L12 PdCu3 (Pm-3m) | HSEsol | DOS near EF (about ±0.2 eV) 0.285 states/eV per atom | average electron speed at the Fermi level 9.030 10⁵ m/s
ZrPd2Zn (P63/mmc) | DFT (LDA) | DOS near EF (about ±0.2 eV) 0.538 states/eV per atom
CaAgCuSi2 (I-4m2) | HISS | DOS near EF (about ±0.2 eV) 0.239 states/eV per atom | arithmetic mean of the Voigt and Reuss shear moduli 50.48 GPa | Young's modulus E in the Hill approximation 126.8 GPa | second-order elastic constant C11 149.4 GPa | second-order elastic constant C12 36.74 GPa | second-order elastic constant C13 61.40 GPa
Nb3W5 (Cmmm) | DFT-r2SCAN | DOS near EF (about ±0.2 eV) 0.441 states/eV per atom
CaIrAu (Imma) | DFT (LDA) | DOS near EF (about ±0.2 eV) 0.780 states/eV per atom
HfFe4Au (F-43m) | DFT-r2SCAN | DOS near EF (about ±0.2 eV) 0.450 states/eV per atom | spin polarization around the Fermi energy -16.57 % | maximum spin magnetic moment on a single atom 2.631 μ_B
Ti2Se (P63/mmc), lattice fixed to that of Ti2Te | DFT (LDA) | DOS near EF (about ±0.2 eV) 0.782 states/eV per atom
BaIrRh (Imma) | DFT-HSE06 | DOS near EF (about ±0.2 eV) 0.594 states/eV per atom | arithmetic mean of the Voigt and Reuss shear moduli 45.09 GPa | Young's modulus E in the Hill approximation 120.7 GPa | Poisson's ratio (Voigt–Reuss–Hill average) 0.338 | longitudinal wave speed cL in a polycrystal 3.924 km s⁻¹ | polycrystalline transverse sound velocity 1.941 km s⁻¹
HfZrRu2Sn2 (P-4m2) | WC | DOS near EF (about ±0.2 eV) 1.568 states/eV per atom
VTi2W3 (P4/mmm) | vdW-DF3-opt2 | DOS near EF (about ±0.2 eV) 1.420 states/eV per atom
Ti2GaN (R-3m) | BEEF-vdW | DOS near EF (about ±0.2 eV) 0.459 states/eV per atom | average electron speed at the Fermi level 3.065 10⁵ m/s | directionally averaged bare plasma frequency 3.517 eV | in-plane Drude plasma frequency 3.501 eV | ħω_p,c 3.549 eV | orientation-averaged ρλ product 15.87 10⁻¹⁶ Ω m²
Ni6InSb (P-6m2), lattice fixed to that of Pd6InSb | DFT-r2SCAN | DOS near EF (about ±0.2 eV) 1.198 states/eV per atom
Ti4C2PSe (P-6m2) | DFT-r2SCAN | DOS near EF (about ±0.2 eV) 0.395 states/eV per atom
CaCu4In (F-43m) | rev-vdW-DF2 | DOS near EF (about ±0.2 eV) 0.473 states/eV per atom
NbNi4 (I4/m) | MS2 | DOS near EF (about ±0.2 eV) 1.171 states/eV per atom
HfRuCuSi2 (I-4m2) | HISS | DOS near EF (about ±0.2 eV) 0.516 states/eV per atom
TaZnAl2 (I-4m2) | DFT-PBEsol | DOS near EF (about ±0.2 eV) 0.347 states/eV per atom | average electron speed at the Fermi level 5.453 10⁵ m/s | arithmetic mean of the Voigt and Reuss shear moduli 88.70 GPa | Young's modulus E in the Hill approximation 218.6 GPa | second-order elastic constant C11 213.7 GPa | second-order elastic constant C12 137.6 GPa
Nb3IrPt2 (P4/mmm) | OFR2 | DOS near EF (about ±0.2 eV) 0.661 states/eV per atom
Hf2Mo (Cmcm), +1% uniaxial strain along [010] | LAK | DOS near EF (about ±0.2 eV) 1.043 states/eV per atom
WCrSi2C4 (P3m1), on the lattice of WMoSi2C4 | HISS | DOS near EF (about ±0.2 eV) 0.159 states/eV per atom | spin polarization around the Fermi energy 64.28 % | maximum spin magnetic moment on a single atom 2.508 μ_B
AgCuSb2 (Amm2) | r2SCAN+SOC | DOS near EF (about ±0.2 eV) 0.357 states/eV per atom | average electron speed at the Fermi level 7.236 10⁵ m/s
VSiC2 (Pmn21), lattice fixed to that of WSiC2 | DFT (LDA) | DOS near EF (about ±0.2 eV) 0.772 states/eV per atom | maximum spin magnetic moment on a single atom 0.000 μ_B
TaNb2MoP4 (P3m1) | DFT-PBEsol | DOS near EF (about ±0.2 eV) 0.337 states/eV per atom | arithmetic mean of the Voigt and Reuss shear moduli 133.4 GPa | Young's modulus E in the Hill approximation 330.7 GPa | second-order elastic constant C11 313.3 GPa | second-order elastic constant C12 113.4 GPa | second-order elastic constant C13 166.1 GPa
3C-Ag | WC | DOS near EF (about ±0.2 eV) 0.270 states/eV per atom | average electron speed at the Fermi level 14.02 10⁵ m/s | directionally averaged bare plasma frequency 9.056 eV | orientation-averaged ρλ product 8.543 10⁻¹⁶ Ω m²; vs experiment: plasma energy = 9.01 eV